Calculated properties

According to r2SCAN shifted to the HSE06 gap, Th2N2Te [I4/mmm] has a calculated absorption onset energy minus bandgap of 0.10 eV, an optical absorption edge at 10 μm⁻¹ (direct transitions only) of 2.96 eV, an α_direct at λ = 589 nm of 0.00 per μm and an ideal PCE at 0.5 μm absorber thickness (direct transitions only) of 12.8 %.
According to r2SCAN shifted to the HSE06 gap, Ba4Cu2O7 [P21/c] has a calculated absorption onset energy minus bandgap of 0.03 eV, an optical absorption edge at 10 μm⁻¹ (direct transitions only) of 2.47 eV, an α_direct at λ = 589 nm of 0.00 per μm and an ideal PCE at 0.5 μm absorber thickness (direct transitions only) of 17.8 %.
According to r2SCAN shifted to the HSE06 gap + spin-orbit coupling, trigonal ordered K0.5Na0.5PbAs [#156] has a calculated absorption onset energy minus bandgap of 0.10 eV, an optical absorption edge at 10 μm⁻¹ (direct transitions only) of 1.54 eV, an α_direct at λ = 589 nm of 27 per μm and an ideal PCE at 0.5 μm absorber thickness (direct transitions only) of 6.6 %.
According to r2SCAN shifted to the HSE06 gap, monoclinic Cu2HfSe2S [#12] has a calculated absorption onset energy minus bandgap of 0.29 eV, an optical absorption edge at 10 μm⁻¹ (direct transitions only) of 2.36 eV, an α_direct at λ = 589 nm of 6.6 per μm and an ideal PCE at 0.5 μm absorber thickness (direct transitions only) of 23.5 %.
According to r2SCAN shifted to the HSE06 gap, monoclinic Li3Cd2RuO6 [#12] has a calculated absorption onset energy minus bandgap of 0.13 eV, an optical absorption edge at 10 μm⁻¹ (direct transitions only) of 2.88 eV, an α_direct at λ = 589 nm of 0.00 per μm and an ideal PCE at 0.5 μm absorber thickness (direct transitions only) of 9.7 %.
At the r2SCAN+rVV10 shifted to the HSE06 gap level, K3YNp2Te6 [C2/m] shows a calculated absorption onset energy minus bandgap of 0.23 eV, an optical absorption edge at 10 μm⁻¹ (direct transitions only) of 2.20 eV and an ideal PCE at 0.5 μm absorber thickness (direct transitions only) of 20.6 %.
According to r2SCAN+rVV10 shifted to the HSE06 gap, tetragonal CsK2TaPo4 [#121] has a calculated absorption onset energy minus bandgap of 0.05 eV, an optical absorption edge at 10 μm⁻¹ (direct transitions only) of 2.16 eV, an α_direct at λ = 589 nm of 8.9 per μm and an ideal PCE at 0.5 μm absorber thickness (direct transitions only) of 28.8 %.
At the r2SCAN+U shifted to the HSE06 gap level, MgFeTiO4 [P4122] shows a calculated absorption onset energy minus bandgap of 0.04 eV, an optical absorption edge at 10 μm⁻¹ (direct transitions only) of 2.71 eV, an α_direct at λ = 589 nm of 0.00 per μm and an ideal PCE at 0.5 μm absorber thickness (direct transitions only) of 10.6 %.
At the r2SCAN+rVV10 shifted to the HSE06 gap level, trigonal tribarium diantimonide (Ba3Sb2) [#164] shows a calculated absorption onset energy minus bandgap of 0.51 eV, an optical absorption edge at 10 μm⁻¹ (direct transitions only) of 1.61 eV, an α_direct at λ = 589 nm of 14 per μm and an ideal PCE at 0.5 μm absorber thickness (direct transitions only) of 13.7 %.
At the r2SCAN+rVV10 shifted to the HSE06 gap level, triclinic C10H10BiBr5N2 [#2] shows a calculated absorption onset energy minus bandgap of 0.35 eV, an optical absorption edge at 10 μm⁻¹ (direct transitions only) of 4.38 eV, an α_direct at λ = 589 nm of 0.00 per μm and an ideal PCE at 0.5 μm absorber thickness (direct transitions only) of 10.1 %.
At the r2SCAN+rVV10 shifted to the HSE06 gap level, Sn2SiSe4 [Cm] shows a calculated absorption onset energy minus bandgap of 0.60 eV, an optical absorption edge at 10 μm⁻¹ (direct transitions only) of 1.91 eV and an ideal PCE at 0.5 μm absorber thickness (direct transitions only) of 16.0 %.
At the r2SCAN+rVV10 shifted to the HSE06 gap level, hexagonal CsGdTe2 [#194] shows a calculated absorption onset energy minus bandgap of 0.35 eV, an optical absorption edge at 10 μm⁻¹ (direct transitions only) of 2.74 eV, an α_direct at λ = 589 nm of 0.31 per μm and an ideal PCE at 0.5 μm absorber thickness (direct transitions only) of 15.1 %.
At the r2SCAN shifted to the HSE06 gap + spin-orbit coupling level, hexagonal ordered W0.5Mo0.5Se2 [#187] shows a calculated absorption onset energy minus bandgap of 0.34 eV, an optical absorption edge at 10 μm⁻¹ (direct transitions only) of 2.05 eV, an α_direct at λ = 589 nm of 11 per μm and an ideal PCE at 0.5 μm absorber thickness (direct transitions only) of 22.8 %.
According to r2SCAN shifted to the HSE06 gap, rhombohedral RbSeF6 [#166] has a calculated absorption onset energy minus bandgap of 0.03 eV, an optical absorption edge at 10 μm⁻¹ (direct transitions only) of 1.92 eV, an α_direct at λ = 589 nm of 0.47 per μm and an ideal PCE at 0.5 μm absorber thickness (direct transitions only) of 9.5 %.
At the r2SCAN+rVV10 shifted to the HSE06 gap level, rhombohedral FrPmSe2 [#166] (remark: 4f levels left out) shows a calculated absorption onset energy minus bandgap of 0.56 eV, an optical absorption edge at 10 μm⁻¹ (direct transitions only) of 3.25 eV, an α_direct at λ = 589 nm of 0.00 per μm and an ideal PCE at 0.5 μm absorber thickness (direct transitions only) of 2.6 %.
At the r2SCAN+rVV10 shifted to the HSE06 gap level, orthorhombic Tl2AgBr2Cl2 [#25] shows a calculated absorption onset energy minus bandgap of 0.13 eV, an optical absorption edge at 10 μm⁻¹ (direct transitions only) of 1.07 eV, an α_direct at λ = 589 nm of 7.6 per μm and an ideal PCE at 0.5 μm absorber thickness (direct transitions only) of 25.4 %.
According to r2SCAN shifted to the HSE06 gap, monoclinic LiCe2Ag3S6 [#12] has a calculated absorption onset energy minus bandgap of 0.12 eV, an optical absorption edge at 10 μm⁻¹ (direct transitions only) of 1.58 eV, an α_direct at λ = 589 nm of 30 per μm and an ideal PCE at 0.5 μm absorber thickness (direct transitions only) of 30.2 %.
At the r2SCAN shifted to the HSE06 gap level, TlP5 [Pmc21] shows a calculated absorption onset energy minus bandgap of 0.17 eV, an optical absorption edge at 10 μm⁻¹ (direct transitions only) of 2.27 eV, an α_direct at λ = 589 nm of 3.5 per μm and an ideal PCE at 0.5 μm absorber thickness (direct transitions only) of 21.7 %.
At the r2SCAN+rVV10 shifted to the HSE06 gap level, monoclinic NaSb2 [#12] shows a calculated absorption onset energy minus bandgap of 0.59 eV, an optical absorption edge at 10 μm⁻¹ (direct transitions only) of 1.33 eV, an α_direct at λ = 589 nm of 49 per μm and an ideal PCE at 0.5 μm absorber thickness (direct transitions only) of 4.3 %.
According to r2SCAN+rVV10 shifted to the HSE06 gap, monoclinic Ba2MgAl2As4 [#12] has a calculated absorption onset energy minus bandgap of 0.56 eV, an optical absorption edge at 10 μm⁻¹ (direct transitions only) of 2.14 eV, an α_direct at λ = 589 nm of 7.2 per μm and an ideal PCE at 0.5 μm absorber thickness (direct transitions only) of 16.0 %.
At the r2SCAN shifted to the HSE06 gap level, tetragonal Ag2CdSiO4 [#82] shows a calculated absorption onset energy minus bandgap of 1.60 eV, an optical absorption edge at 10 μm⁻¹ (direct transitions only) of 4.08 eV, an α_direct at λ = 589 nm of 0.00 per μm and an ideal PCE at 0.5 μm absorber thickness (direct transitions only) of 5.0 %.
According to r2SCAN+rVV10 shifted to the HSE06 gap, C14H14MnN10 [P-1] has a calculated absorption onset energy minus bandgap of 0.01 eV, an optical absorption edge at 10 μm⁻¹ (direct transitions only) of 3.72 eV, an α_direct at λ = 589 nm of 0.00 per μm and an ideal PCE at 0.5 μm absorber thickness (direct transitions only) of 6.8 %.
At the r2SCAN shifted to the HSE06 gap level, Li2HfSe3 [C2/m] shows a calculated absorption onset energy minus bandgap of 0.66 eV, an optical absorption edge at 10 μm⁻¹ (direct transitions only) of 2.86 eV, an α_direct at λ = 589 nm of 0.00 per μm and an ideal PCE at 0.5 μm absorber thickness (direct transitions only) of 7.1 %.
At the r2SCAN+rVV10 shifted to the HSE06 gap level, monoclinic PuICl6 [#12] shows a calculated absorption onset energy minus bandgap of 0.09 eV, an optical absorption edge at 10 μm⁻¹ (direct transitions only) of 2.48 eV, an α_direct at λ = 589 nm of 3.0 per μm and an ideal PCE at 0.5 μm absorber thickness (direct transitions only) of 23.8 %.
According to r2SCAN shifted to the HSE06 gap, monoclinic MnIn2AlS6 [#15] has a calculated absorption onset energy minus bandgap of 0.15 eV, an optical absorption edge at 10 μm⁻¹ (direct transitions only) of 2.43 eV, an α_direct at λ = 589 nm of 7.9 per μm and an ideal PCE at 0.5 μm absorber thickness (direct transitions only) of 28.7 %.
At the r2SCAN shifted to the HSE06 gap level, triclinic Ca2AgWO6 [#1] shows a calculated absorption onset energy minus bandgap of 0.07 eV and an optical absorption edge at 10 μm⁻¹ (direct transitions only) of 1.92 eV.
At the r2SCAN shifted to the HSE06 gap level, monoclinic SrCuScS3 [#12] shows a calculated absorption onset energy minus bandgap of 0.96 eV, an optical absorption edge at 10 μm⁻¹ (direct transitions only) of 2.82 eV, an α_direct at λ = 589 nm of 0.68 per μm and an ideal PCE at 0.5 μm absorber thickness (direct transitions only) of 12.0 %.
According to r2SCAN+U shifted to the HSE06 gap, monoclinic NiCo3(PO4)4 [#6] has a calculated absorption onset energy minus bandgap of 0.00 eV, an optical absorption edge at 10 μm⁻¹ (direct transitions only) of 2.00 eV, an α_direct at λ = 589 nm of 19 per μm and an ideal PCE at 0.5 μm absorber thickness (direct transitions only) of 27.6 %.
According to r2SCAN+rVV10 shifted to the HSE06 gap, tetragonal NaAg2SbS4 [#121] has a calculated absorption onset energy minus bandgap of 0.07 eV, an optical absorption edge at 10 μm⁻¹ (direct transitions only) of 2.48 eV, an α_direct at λ = 589 nm of 4.1 per μm and an ideal PCE at 0.5 μm absorber thickness (direct transitions only) of 23.8 %.
According to r2SCAN+rVV10 shifted to the HSE06 gap, trigonal Pb2Sb2Te5 [#164] has a calculated absorption onset energy minus bandgap of 0.23 eV, an optical absorption edge at 10 μm⁻¹ (direct transitions only) of 1.24 eV, an α_direct at λ = 589 nm of 130 per μm and an ideal PCE at 0.5 μm absorber thickness (direct transitions only) of 19.8 %.
According to r2SCAN shifted to the HSE06 gap, monoclinic Cs2Gd4Cu4S9 [#12] has a calculated absorption onset energy minus bandgap of 0.89 eV, an optical absorption edge at 10 μm⁻¹ (direct transitions only) of 2.96 eV, an α_direct at λ = 589 nm of 0.21 per μm and an ideal PCE at 0.5 μm absorber thickness (direct transitions only) of 10.2 %.
At the r2SCAN+rVV10 shifted to the HSE06 gap level, orthorhombic AuAlTe2 [#49] shows a calculated absorption onset energy minus bandgap of 0.54 eV, an optical absorption edge at 10 μm⁻¹ (direct transitions only) of 3.10 eV, an α_direct at λ = 589 nm of 1.6 per μm and an ideal PCE at 0.5 μm absorber thickness (direct transitions only) of 14.4 %.